Cs2GeBr5I (I4mm, no. 107); DFT (LDA) (remark: doubtful: it includes the strain energy of another functional's geometry); ΔHf: -1.37 eV per atom